DFT results

diamond cubic Si in Fd-3m, No. 227, substitutional Mo (Mo_Si), charge -1, spin 1/2, about D2d symmetry
functional: r²SCAN on HSE06 geometries
net unpaired spin on all molybdenum atoms combined: 1.04 electrons
net unpaired spin on all silicon atoms combined: -0.04 electrons

V_O–F complex near the a-SiO₂/a-InGaZnO₄ interface, 1.3 Å into the amorphous InGaZnO4 from interface 1
functional: r²SCAN
remark: one site in one model; a lower structure may be missing; not checked against measurements
E_b (positive if bound) vs. interstitial F 5.1 Å into amorphous InGaZnO₄, E_F at the valence band maximum of amorphous InGaZnO₄: 0.60 eV
F binding energy relative to interstitial F 5.1 Å into a-InGaZnO₄, positive if bound, E_F at midgap of a-InGaZnO₄: 1.64 eV
binding energy versus interstitial F 5.1 Å into amorphous InGaZnO₄, positive if bound, n-type limit with E_F at the a-InGaZnO₄ CBM: 1.64 eV

C2 on O-precovered Mo(110) (10.7 O/nm²), 1.12 nm² cell
functional: RPBE//rev-vdW-DF2
remark: the same calculation in rev-vdW-DF2 missed its lab check on clean surfaces; the layer rearranges into a higher form than its reference, and a lower one may exist; the layer has a lower arrangement that the search missed
E_form using CH₄ gas and H₂ gas as references: 4.41 eV
change in adsorption energy relative to the clean surface (positive = weaker binding): 2.21 eV

bare W(110) surface, C atom (bonded to 3 H and Si; one of 2 alike) of intact adsorbed SiMe2(NMe2)2, coverage 0.88 per nm²
functional: PBEsol ΔSCF on r²SCAN+rVV10 geometries
remark: not checked against measurements; at best metastable, as a reacted form is lower
E_B(C 1s) + Φ(adsorbate-free surface) − E_B(C 1s, C bonded to 3 H and Si in SiMe2(NMe2)2 gas): -0.11 eV

AlH(CH₃)₂/Al₃Sc(111) with mixed Al/Sc termination
functional: rev-vdW-DF2
remark: some starts fell apart, so it may be short-lived
shortest Al-Al bond length at the adsorbate/surface interface: 2.68 Å
closest Al(ads)–Sc(surf) contact: 2.80 Å
closest C(ads)–Sc(surf) contact: 2.80 Å
closest H(ads)–Al(surf) contact: 1.84 Å
closest H(ads)–Sc(surf) contact: 2.07 Å
r_max(Al–C), adsorbate-internal bonds: 2.00 Å

the gas-phase dissociative ionization e⁻ + IrOF3 → IrF3 + O⁺ + 2 e⁻
functional: CCSD(T)//ωB97X-D3(BJ)
remark: not checked against measurements; some of this molecule's thresholds have a large triples correction
reaction threshold energy from thermochemistry at 0 K: 17.62 eV

bare Cu(111), band of the bend of CH bonded to two C (the 3rd highest in wavenumber of 8 such; 2 modes per cell) at the reacting site after the step aniline → NHPh* + H* (aniline dissociates at a bond to H), 0.9 nm² cell
functional: r²SCAN+rVV10
remark: such values missed their lab check in r2SCAN+rVV10; the product may have lower forms
harmonic frequency ω of the band's lowest-frequency mode: 1170 1/cm
harmonic vibrational frequency of the band's highest mode: 1177 1/cm

substitutional F on the O site in amorphous In-Zn-O (In:Zn = 5:1), at an O site originally bonded to Zn at 1.97 Å, Zn at 2.01 Å, In at 2.16 Å, In at 2.18 Å, Fermi level at the conduction band minimum, against ½F2 and ½O2
functional: r²SCAN
remark: a learned potential made the glass; not checked against measurements; one site in one model
E_form, charge state +1: -1.61 eV

supported Ag_2 cluster on hydroxylated α-Al₂O₃(0001) at a bridging-OH density of 15.3 nm⁻², lowest form found, unreacted with the surface
functional: HSE06+D3(BJ)//r²SCAN+rVV10
remark: the same calculation in r2SCAN+rVV10 missed its lab check
E_b/n relative to isolated adatoms (positive = attractive): 0.78 eV
single-atom removal energy, referenced to an isolated adatom on the surface: 1.56 eV
E_b/n relative to isolated gas-phase atoms (positive = bound): 1.31 eV

cubic diamond (C), substitutional Nb (Nb_C), charge +1, Nb relaxed off the site
functional: r²SCAN
interatomic distance from Nb to each of its 3 nearest C among the neighbours of Nb and of its original site: 1.84 Å
longitudinal force constant between Nb and each of the 3 nearest C atoms neighboring it or its starting site: 36.2 eV/Å²
interatomic distance between Nb and the 4th nearest of the carbon atoms neighboring it or its starting position: 2.12 Å
stretching constant k(Nb–C) for the 4th nearest C among atoms neighboring Nb or its starting site: 13.9 eV/Å²

elementary step CHCHCHCHC(CH)O* + O* → CHCHCHCHC(C)O* + OH* on Ir(211)
functional: optB88-vdW//rev-vdW-DF2
remark: not checked against measurements
energy of reaction with all species adsorbed separately: 0.23 eV

surface reaction cyclo[C(CH₂CH₃)CH₂CH₂CH₂CH₂](ads) → cyclo[C(CH₂CH₃)CH₂CH₂CH₂CH](ads) + H(ads) on IrSi(011) (Si termination, b < a < c setting)
functional: rev-vdW-DF2
length of the breaking C-H bond in the transition state: 1.86 Å
transition-state imaginary-mode wavenumber with immobile slab atoms, sign dropped: 188 1/cm
Q_ads^TS (Bader, net): -0.25 e
ZPE correction to the forward barrier: -0.15 eV

an O vacancy with added F near the interface of HfO2/SiO2 on Si0.75Ge0.25(001) strained to Si, 0.1 Å into the amorphous SiO2 from interface 1, the upper (001) face of Si0.75Ge0.25 against SiO2
functional: HSE06
remark: one site in one model; a metastable level; this method missed its lab check
(+1/0) charge transition level above the VBM of Si₀.₇₅Ge₀.₂₅: 0.71 eV
(0/-1) charge transition level above the VBM of Si₀.₇₅Ge₀.₂₅: 0.34 eV

the reaction SiBr2I2* → SiBrI2* + Br* on Si-terminated Mo3Si(110)
functional: harmonic transition-state theory on rev-vdW-DF2
remark: this method missed its lab check on barriers; no saddle, and the path may rise further
log10 k_fwd (s⁻¹) at 200 °C: 10.2
log10 k_fwd (s⁻¹) at 300 °C: 10.7
log10 k_fwd (s⁻¹) at 400 °C: 11.0
log10(k_rev/s⁻¹) at 300 °C, per site at unit coverages: 6.2
log10 of the reaction probability per incident gas molecule at 300 °C: 0.0

aqueous cleavage of the Si-O bond of Si(OSi(OH)3)F2-OSi(OH)3 (a cluster model of SiO2) by OH⁻, 3 further explicit waters, etchant at 1 mol/L, associative path
functional: PBE0-D3(BJ)/SMD//B3LYP-D4
remark: this method missed its lab check; the change with temperature is unreliable
log10 of the Eyring rate constant per bond (s⁻¹) at 80 °C and 1 M etchant: 5.5

non-crystalline Ga-Zn oxide of metal composition Ga:Zn = 1:5, Zn atom (bonded to 4 O; 2.42 Å from the defect) at interstitial H (charge -1; as a hydroxyl; nearest metals Zn at 2.4 Å, Zn at 2.4 Å, Zn at 2.4 Å, Ga at 2.9 Å and Zn at 2.9 Å)
functional: LAK on r²SCAN geometries
remark: such values missed their lab check; a learned potential made the glass; metals trap two of the electrons, and in HSE06 such forms are almost never as stable as charge +1; the sign means little, as η is near 1
⁶⁷Zn quadrupolar coupling constant C_Q: -17.2 MHz

pristine amorphous HfO₂, full inhibitor layer of aniline (bound by aniline → C6H6N* + H*), 1.19 nm² cell, 1.7 molecules per nm²
functional: HSE06-D3(BJ)//r²SCAN+rVV10
remark: r2SCAN+rVV10 missed its lab check on layers' densities and losses; one patch of a glass that a learned potential made
mean ΔE_r per molecule: -2.21 eV
reaction energy for reinstating the most weakly bound molecule in the layer: -2.48 eV

glassy Al₂SiO₅, reaction Si-O + HF → Si-F + H-O of one molecule with one Si-O bond, at one 1.63 Å bond picked as typical, with the attacked Si bonded to 4 O, and the leaving O to 2 Si at an angle of 170° to the bond
functional: r²SCAN on r²SCAN+rVV10 geometries
remark: the same calculation in r2SCAN+rVV10 missed its lab check on reaction energies; a learned potential made the glass; other bonds change too; the search is unsure in glasses with a metal
product-state energy with the free molecule plus empty glass as the zero of energy (negative = more stable): 0.07 eV

2H-MoTe₂ in P6₃/mmc, No. 194, Mg at an interstitial site (Mgᵢ)
functional: HSE06
distance between Mg and its nearest neighbor Te in the +2 charge state: 2.81 Å
distance between Mg and its nearest neighbor Te in the +1 charge state: 2.81 Å

Gd–Si co-doped polar o-phase HfO₂ (Pca2_1) with Gd on 6.25% and Si on 3.12% of cation sites, compensated by vacancies on 1.56% of O sites, stress-free, one quasi-random Hf29Gd2SiO63 cell, single domain, axis 1 the long one and 3 along the polarization as counted from fluorite
functional: LDA
remark: not checked against measurements
C11: 362 GPa
C22: 387 GPa
C33: 386 GPa
C23: 133 GPa
C13: 127 GPa
C12: 149 GPa

BN in F-43m, No. 216, vacant N site (Va_N), in its lowest form at each charge
functional: HSE06
remark: not checked against measurements
one third of the trace of the isotropic elastic dipole tensor, Tr(P)/3, in the +1 charge state with the Fermi energy at the valence-band edge (positive if the defect expands the lattice): -2.1 eV

CH3CHNHCH3 adsorbed on Ni/Si-terminated NiSi(111)
functional: rev-vdW-DF2
sum of net atomic Bader charges over the adsorbate: -0.63 e
ΔWF on adsorption, 1.16 nm² per adsorbate: -1.02 eV
highest harmonic vibrational frequency of the adsorbate: 3228 1/cm

a-In–Ga–Zn–O with cation ratio In:Ga:Zn = 5:1:6, O atom (bonded to 2 Ga and 1 Zn; 3.68 Å from the defect) at interstitial H (charge +1; as a hydroxyl; nearest metals Zn at 2.6 Å, Ga at 2.7 Å, Zn at 2.8 Å, Zn at 2.8 Å and In at 2.9 Å)
functional: LAK on r²SCAN geometries
remark: such values missed their lab check; a learned potential made the glass
C_Q (e²qQ/h) of ¹⁷O: 4.75 MHz

bare Pt(111), one impact of a neutral 6.8 eV Xe atom, incident at 45° from the normal, on a line that passes 1.69 Å from Pt at the top and 0.41 Å from Pt at the top, slab at 0 K, at the moment of the greatest force on the projectile
functional: r²SCAN+rVV10 on r²SCAN geometries
remark: not checked against measurements; one trajectory, not a mean
potential energy V (zero for the slab at rest with the projectile far away): 1.81 eV